Calculated properties

harmonic transition-state theory on RPBE//rev-vdW-DF2 run on surface reaction MoOCl3_ads → MoCl3_ads + O_ads on single-crystal Mo(110) (remark: it probably has a faster way to split; further bonds break past the saddle) finished: decadic logarithm of the forward rate coefficient in s⁻¹ at 200 °C = 7.8, decadic logarithm of the forward rate coefficient in s⁻¹ at 300 °C = 8.6, decadic logarithm of the forward rate coefficient in s⁻¹ at 400 °C = 9.2, log10 of the site-normalized backward rate constant in s⁻¹ at unit coverages, 300 °C = 6.7, log10 of the reactive sticking probability at 300 °C = 0.0
r2SCAN on HSE06 geometries run on beta-Si3N4, iron-for-silicon substitution, charge +1, spin 5/2, about Cs symmetry, nucleus: Si with 4 N at 1.72 to 1.74 Å, 3.03 Å from the atom with the most spin, mean of 4 alike (remark: a state with opposed spins is lower; not HSE06's ground state) finished: spin-up minus spin-down electron count in the atom's Voronoi cell = 0.017 electrons
RPBE run on Ru substituting for Al at the Σ7 (321)[-111] symmetric tilt grain boundary in CsCl-type RuAl, one antisite atom per 1.00 nm² (remark: not checked against measurements) finished: segregation energy at the free surface minus that at the interface per antisite atom (both negative if bound), for the most stable site on either fracture surface = 0.28 eV
harmonic transition-state theory on r2SCAN+rVV10//rev-vdW-DF2 run on loss of H from the side group of cyclo[C(C(CH3)2)CHCHC(CH3)CHCH]* to the surface, giving cyclo[C(C(CH2)(CH3))CHCHC(CH3)CHCH]* + H*, on Ru(10-11) (remark: the same calculation in rev-vdW-DF2 missed its lab check on barriers) finished: decadic logarithm of the forward rate coefficient in s⁻¹ at 200 °C = 11.8, decadic logarithm of the forward rate coefficient in s⁻¹ at 300 °C = 12.0, decadic logarithm of the forward rate coefficient in s⁻¹ at 400 °C = 12.1, log10 of the site-normalized backward rate constant in s⁻¹ at unit coverages, 300 °C = 4.6
rev-vdW-DF2 run on a single Co adatom on monolayer h-BN (remark: the same calculation in r2SCAN+rVV10 missed its lab check on metal adatoms) finished: adsorption energy referenced to the isolated gas-phase atom (negative if bound) = -0.565 eV
PBEsol (partly with r2SCAN force constants) + T-matrix and Boltzmann transport run on beta-Ga2O3, phosphorus-for-gallium substitution, tetrahedrally coordinated Ga site, charge state +2, free-carrier scattering neglected, defect concentration 1 × 10²⁰ cm⁻³, directionally averaged (remark: the same calculation in r2SCAN missed its lab check on dopants that give free carriers; the defect's scattering is probably a little low; probably a little high, from the phonon mesh) finished: decrease in the lattice contribution to the thermal conductivity at 300 K = 15 %, added lattice thermal resistivity Δ(1/κ_L) at 300 K = 11 m K/kW
ωB97M-V//r2SCAN+rVV10 run on YF3(010), reaction YCl2* + F* + HCl(g) → YCl3* + HF(g) at a top Y atom (originally bonded to 8 F), 1.66 nm² cell (remark: not checked against measurements) finished: ΔE_uptake of the ligand = 0.10 eV
GGA-PBEsol run on P21/c-phase Hf0.5Zr0.5O2 with an uncompensated oxygen-vacancy concentration of 1.56% of oxygen sites, in-plane lattice fixed to the polar phase's (001) plane at +2% biaxial strain, most stable orientation of this phase, one Hf16Zr16O63 special quasirandom structure (remark: not checked against measurements) finished: calculated energy gap (counting any defect levels) = 1.4 eV
transition-state theory on RPBE//r2SCAN+rVV10 run on Ir(111) + 8.8 O nm⁻² (terrace), etch step *IrO + *O → IrO2(g) (the Ir is an adatom, and takes O from the terrace), cell area 1.02 nm² (remark: not checked against measurements; a higher saddle may lie on the way; the products lie above the transition state) finished: log10 of the rate coefficient for barrier crossing in s⁻¹ at 25 °C = 9.6, log10 of the rate coefficient for barrier crossing in s⁻¹ at 250 °C = 11.0, log10 of the rate coefficient for barrier crossing in s⁻¹ at 600 °C = 11.7
r2SCAN-D4//ωB97X-D3(BJ) run on the gas-phase addition RuOF4 + H2O → Ru(OH)2F4 (remark: not checked against measurements; spin-contaminated) finished: enthalpy change of the reaction at 298 K = 19.8 kJ mol⁻¹
GGA-PBEsol run on Ni2Si (space group No. 62), hop of a host Ni atom into an adjacent Ni vacancy, jump distance 2.54 Å, (Δx, Δy, Δz) = (-0.5, 0, -0.09) fractional, symmetry-equivalent Ni 4c start and end sites, d_NN(Ni-Si) = 2.32 Å (remark: not checked against measurements) finished: energy barrier E_b = 1.33 eV
rev-vdW-DF2 run on reaction Ta((CH3)3CN)(NH)* → Ta((CH3)3CNH)N* on N-terminated ε-TaN(10-11) (remark: this method missed its lab check) finished: activation barrier relative to the adsorbed reactant = 1.91 eV
r2SCAN+rVV10 run on Be-doped rock-salt MgO (1 Be replacing Mg in 16 formula units), space group R3m, zero stress, pseudocubic axes with a ≤ b ≤ c (remark: not checked against measurements; includes local shifts around the defects) finished: mean Mg polar displacement ⟨u_a⟩ = 0.017 angstrom, average b-axis polar displacement of magnesium atoms = 0.017 angstrom, average polar displacement of Mg along c = 0.017 angstrom, ionic polarisation using formal charges = 11.3 μC cm⁻²
r²SCAN run on low-density amorphous structure of InGaZnO4 at 4.75 grams per cubic centimetre, O atom (bonded to 4 Zn; 2.76 Å from the defect) at an O vacancy holding two H (charge +2; as one H on metal and a hydroxyl; the missing O was bonded to 2 In and 1 Zn; nearest metals In at 2.0 Å, Zn at 2.5 Å, Zn at 2.8 Å, Zn at 3.7 Å and Ga at 4.0 Å) (remark: such values missed their lab check; a learned potential made the glass; includes a lasting rearrangement of the glass) finished: ¹⁷O NMR quadrupolar coupling parameter C_Q = 2.32 MHz, electric field gradient asymmetry parameter = 0.76
r2SCAN on r2SCAN+rVV10 geometries run on Ta in place of Hf paired with N in place of O at the 180° domain wall on (010) in polar orthorhombic (Pca21) Hf0.5Zr0.5O2, for a complex in the 0 charge state at (0, 0, 0) and (0.25, -0.25, -0.25) of the nonpolar parent cell, one per 53 Å² of wall, 3-fold oxygen site, cation layers alternating along c, tetragonal distortion inverted, polar layers in registry, Pbca-like wall advancing as O moves through the cation plane (remark: not checked against measurements) finished: ΔE‡ of the domain-wall step through the defect, easier direction = 0.802 eV, energy barrier for the domain wall to step through the defect in the harder direction = 1.110 eV, overall energy barrier for the domain wall to pass the defect, easier direction = 0.802 eV, overall DW propagation barrier across the defect site (harder direction) = 1.147 eV, activation energy for motion of an equal area of pristine domain wall = 0.774 eV
scalar-relativistic Hartree-Fock run on Be–Na pair (neutral atoms, isolated), lowest state found, E(AB) − E(A) − E(B) (remark: not checked against measurements) finished: V(r = 1.2 Å) = 9.391 eV, V(r = 1.3 Å) = 7.487 eV, V(r = 1.4 Å) = 6.073 eV, V(r = 1.5 Å) = 4.916 eV, V(r = 1.6 Å) = 3.967 eV, V(r = 1.8 Å) = 2.556 eV
ωB97M-V/SMD//B3LYP-D4 run on oxidation of the Ge–H bond in the SiGe cluster model GeH(SiH3)2–H by H2O2 in aqueous solution, one-step oxidation, [etchant] = 1 M, 3 extra explicit H2O (remark: this method missed its lab check; probably too high, as this functional overestimates saddles with a long O-O bond) finished: electronic energy of the transition state relative to the separated reactants (Ge-O forms, H-O forms, Ge-H breaks, O-O breaks and 4 H transfers) = 123.8 kJ/mol
HSE06 on r2SCAN+rVV10 geometries run on Al-doped antipolar orthorhombic Pbca ZrO2 with 6.25% Al on the cation sites and 1.56% charge-compensating O vacancies on the O sites, in-plane lattice fixed to the polar phase's (111) plane at 0% biaxial strain, most stable orientation of this phase, one Zr30Al2O63 special quasirandom structure (remark: not checked against measurements) finished: shift of the highest occupied level from its position in the polar Pca2_1 film, using anion alignment = -0.02 eV, conduction band edge relative to that of the polar Pca21 film, with levels aligned at the anions = 0.08 eV
r2SCAN+rVV10 run on AlN(10-10), with one NH2 on each top Al and one H on each top N, after adsorbing 2.2 HF per nm², 0.93 nm² cell finished: valence band maximum of the slab's upper half relative to vacuum = -5.33 eV, vacuum-referenced CBM projected on the upper half of the slab = -0.96 eV
HSE06//r2SCAN+rVV10 run on initially clean (0001) facet of α-phase Al2O3 with HBr adsorbed to a surface density of 7.3 × 10¹⁴ molecules/cm², reaction HBr(g) → HBr(surface, split or whole), cell area 1.37 nm² (remark: not checked against measurements; a rebuilt layer, which a real surface needn't reach) finished: coverage-averaged reaction energy, 0 → this coverage = -1.29 eV, mean reaction energy between 5.1 nm⁻² and this coverage = -0.04 eV
B3LYP-D4/C-PCM with no outer waters run on [Co(OH)2(H2O)4]⁺ dissolved in water, octahedral, spin multiplicity 1 finished: bond length R(Co–OH) = 1.843 angstrom, shortest Co–O_w bond distance = 1.939 angstrom, max. cobalt–water bond length r(Co–O_w) = 2.000 angstrom
RPBE//rev-vdW-DF2 run on adsorbed AlF(N(CH3)2)3 on the aluminum-terminated (110) surface of Al3Ti (remark: the same calculation in rev-vdW-DF2 missed its lab check) finished: formation energy E_f with respect to solid aluminum and gaseous CH4, NH3, HF and H2 = 4.43 eV
RPBE//rev-vdW-DF2 run on transfer of one O atom from adsorbed CH3C(O)2CHC(CH3)O to the Rh(111) surface to leave adsorbed acetylacetonate, acac: acetylacetonate finished: activation barrier relative to the adsorbed reactant = 0.32 eV
scalar-relativistic MP2 run on an isolated pair of neutral Zn and Pb atoms, lowest electronic state found, relative to the separate atoms (remark: not checked against measurements) finished: V(r = 0.8 Å) = 531.2 eV, V(r = 0.9 Å) = 330.7 eV, V(r = 1 Å) = 208.7 eV
HSE run on tetragonal rutile SnO2, complex of an oxygen vacancy defect and a gallium-for-tin substitution, most stable configuration of each charge state (remark: the supercell may bias an open shell's anisotropy; its two charges lie on unlike sites or axes; not checked against measurements) finished: (+2/+1) charge transition level above the VBM at -1.5% hydrostatic volume change = 0.073 eV, (+2/+1) charge transition level above the VBM at +1.5% hydrostatic volume change = 0.140 eV, (+2/+1) charge transition level above the VBM at -2% biaxial strain in the (001) plane = 0.058 eV, (+2/+1) charge transition level above the VBM at +2% biaxial strain in the (001) plane = 0.182 eV, Fermi level above E_V at which the stable charge state changes between +2 and +1, for the lowest-energy defect orientation at -1% strain under uniaxial stress along [100] = 0.107 eV, Fermi level above E_V at which the stable charge state changes between +2 and +1, for the lowest-energy defect orientation at +1% strain under uniaxial stress along [100] = 0.117 eV
r2SCAN+rVV10 run on initially clean amorphous HfO2 after adsorption of 7.5 HBr/nm², removal of one surface atom as HfBr4(g), cell area 1.20 nm² (remark: not checked against measurements; a rebuilt layer, which a real surface needn't reach; an upper bound; one patch of a glass that a learned potential made) finished: energy required for removal at the least strongly held site found, any ligands being taken from the surface = 2.19 eV
HSE06 ΔSCF run on amorphous Al2O3 on β-Ga2O3(-201), O atom (bonded to 3 Ga at 1.83 to 1.95 Å; 6.0 Å into the β-Ga2O3 from the interface) in a stack (remark: atoms' shifts narrowly missed their lab check; one small model of the interface; the glass has partly ordered) finished: ΔE_B(O 1s) relative to the average inside β-Ga2O3 = -0.11 eV
transition-state theory on HSE06-D3(BJ)//r2SCAN+rVV10 run on SiO2(101) in the α-cristobalite phase functionalized with Si-H groups at 4.9 nm⁻², reaction Si-H* + SiMe3(NMe2) → Si-SiMe3* + HNMe2 (SiMe3(NMe2) = (dimethylamino)trimethylsilane), in-plane cell area 1.63 nm², pressure of the gas 10 Pa (remark: r2SCAN+rVV10 missed its lab check on sticking probabilities; with estimated vibrations) finished: common logarithm of the net per-site reaction rate in s⁻¹ at 150 °C, competition from other reactions ignored = -20.8, common logarithm of the net per-site reaction rate in s⁻¹ at 250 °C, competition from other reactions ignored = -17.4, common logarithm of the net per-site reaction rate in s⁻¹ at 350 °C, competition from other reactions ignored = -15.0, common logarithm of the net per-site reaction rate in s⁻¹ at 450 °C, competition from other reactions ignored = -13.3
HISS run on SiO2 on Si(001) (model 2), Si dangling bond (backed by three Si, a centre of the Pb family) near the interface, 1.3 Å into the Si from interface 2 (remark: one site in one model; one charge is only metastable; the same calculation in HSE06 failed its lab check) finished: (+1/0) charge transition level above the Si VBM = -0.07 eV
transition-state theory on rev-vdW-DF2//r2SCAN+rVV10 run on bare Cu(111), reaction C5HF6O2* + H2 → Hhfac + H* at a full inhibitor layer of hexafluoroacetylacetone (enol) (bound by Hhfac → C5HO2F6* + ½ H2; 2.7 per nm²), 1.48 nm² cell, gas at 10 Pa (remark: r2SCAN+rVV10 missed its lab check on layers' densities and losses) finished: E_a for desorption of the gaseous product (Arrhenius, 250 °C) = 0.52 eV, lg(k_des/s⁻¹) for gaseous product desorption, T = 250 °C = 12.5
ωB97M-V/C-PCM//B3LYP-D4 run on acid hydrolysis of the Nb–O bond in the Nb2O5 cluster model NbO(OH)2-ONbO(OH)2 by aqueous H3O⁺, microsolvated by 3 additional H2O, c(etchant) = 1 mol/L, bond hydrolysis (remark: this method missed its lab check; in ωB97M-V/SMD it lies below a neighboring minimum, so is no barrier from that side; includes the metal's uptake of water; the metal may hold too few waters; forms with a further bridge, which can be much lower, were left out) finished: Gibbs energy of the activated complex for niobium–oxygen bond rupture minus that of the isolated reactants at 25 °C = 45.5 kJ mol⁻¹
CCSD(T)//ωB97X-D3(BJ) run on gas-phase dissociative electron attachment e⁻ + BH2(NHtBu) → BH(NHtBu) + H⁻ (remark: not checked against measurements) finished: thermodynamic threshold energy at 0 K = 3.76 eV